Calculated properties

compound, space group, functional, result
orthorhombic Co5Ta3, Cmcm, DFT-r2SCAN, formation energy per atom -0.11 eV/atom
Ti6MnGe2, P-62m, DFT-r2SCAN, Ti–Mn nearest-neighbor distance 2.43 Å; Ti–Ge nearest-neighbor distance 2.68 Å
rhombohedral C2SZr4, R-3m, DFT-r2SCAN, volume magnetization μ0M 0.028 T; spin polarization at EF 74 %
Ag4CdGe2S7, Cc, DFT-r2SCAN, zz component of the Cd electric-field-gradient tensor in its principal axis system 6.64 ×10²¹ V/m²; electric field gradient asymmetry η at the cadmium nucleus 0.25
tetragonal BaGeNiSn2, I4mm, DFT-r2SCAN, unscreened Drude plasma energy 3.91 eV; lowest unscreened intraband plasma energy over electric-field directions 3.49 eV; lowest plasmon frequency 12.25 eV; localized surface plasmon resonance quality factor −ε1/ε2 at 633 nm 0.09; solar absorptance αs (opaque) 41 %; light transmittance τv of a 10 nm layer 21 %
cubic CuPtZnZr, F-43m, DFT-r2SCAN, volume 15.7 Å³ per atom
hexagonal Br6Eu4O, P63mc, r²SCAN+rVV10, formation energy per atom -2.52 eV/atom
orthorhombic Ag4CaP2, Cmmm, DFT-r2SCAN, 11 component of the elastic stiffness tensor in Voigt notation 130 GPa; 12 component of the elastic stiffness tensor in Voigt notation 70.8 GPa; 13 component of the elastic stiffness tensor in Voigt notation 62.5 GPa; 22 component of the elastic stiffness tensor in Voigt notation 122 GPa; 23 component of the elastic stiffness tensor in Voigt notation 66.8 GPa; 33 component of the elastic stiffness tensor in Voigt notation 127 GPa